Calculated properties

Compound & Symmetry & experimental value & Theory & Remark & Result \\
\hline
monoclinic RbLiNd2Mo4O16 & C2/c, #15 & - & DFT-r2SCAN & 4f levels left out & energy above the convex hull 0.0 meV/atom; volumetric mass density 5.00 g/cm^3 \\
monoclinic PdRuBr6 (palladium ruthenium bromide) & C2/m, #12 & - & r2SCAN+rVV10 & - & enthalpy of formation -0.36 eV/atom \\
LiSrAl3N4 & P-1 & optical gap 4.7 eV & r2SCAN + spin-orbit coupling & - & electronic band gap at the r2SCAN+SOC level 3.45 eV \\
orthorhombic PdPtSi (palladium platinum silicide) & Pnma, #62 & - & DFT-r2SCAN & - & electric field gradient (EFG) Vzz at palladium nuclei -3.06 ×10²¹ V/m²; asymmetry parameter η of the Pd EFG tensor 0.34; abs(CQ) for Pd 48.9 MHz; highest pure quadrupole resonance frequency of palladium 14.4 MHz; electric field gradient (EFG) Vzz at silicon nuclei -2.05 ×10²¹ V/m²; asymmetry parameter η of the Si EFG tensor 0.26 \\
monoclinic La4RhIrTe2 (lanthanum rhodium iridium telluride) & P2/m, #10 & - & r2SCAN+rVV10 & - & La 5d PDOS at EF (states/eV/La atom) 0.86; La 4f PDOS at EF (states/eV/La atom) 0.077; Rh 4d PDOS at EF (states/eV/Rh atom) 0.095; Ir 5d PDOS at EF (states/eV/Ir atom) 0.081; Te 5s PDOS at EF (states/eV/Te atom) 0.014; Te 5p PDOS at EF (states/eV/Te atom) 0.17 \\
trigonal Ba2HgZnO2Se2 & P3m1, #156 & - & DFT-r2SCAN & - & enthalpy of formation -1.77 eV/atom \\
tetragonal intermetallic Fe2IrGa & P4/mmm, #123 & - & DFT-r2SCAN & metallic, and in good metals electrons carry most of the heat & Pugh's ratio B/G 2.58; longitudinal speed of sound 5.13 km s⁻¹; transverse sound velocity 2.59 km s⁻¹; average speed of sound 2.91 km s⁻¹; ΘD 367 K; amorphous limit of the lattice thermal conductivity 1.0 W/m-K \\
KTlPu2Br8 & P2/m & - & r2SCAN+U & - & enthalpy of formation -1.80 eV/atom \\
Ca2Sc2Si2O & I4/mmm & - & DFT-r2SCAN & - & interband contribution to ε2 at 3 eV 11; interband contribution to ε2 at 5 eV 5.6 \\
Sc3Ag2In & P4/mmm & - & DFT-r2SCAN & - & V/N 20.8 Å³/atom \\
tetragonal Y2TiPt4Si3 (yttrium titanium platinum silicide) & P-4m2, #115 & - & DFT-r2SCAN & - & bulk resistivity times mean free path along the axis where the product is largest 54.8 ×10⁻¹⁶ Ω m² \\
cubic Bi12SbO20 & I23, #197 & - & DFT-r2SCAN & - & Bi 6s PDOS at EF (states/eV/Bi atom) 0.019; Bi 6p PDOS at EF (states/eV/Bi atom) 0.35; Sb 5s PDOS at EF (states/eV/Sb atom) 0.81; Sb 5p PDOS at EF (states/eV/Sb atom) 0.005; O 2p PDOS at EF (states/eV/O atom) 0.091 \\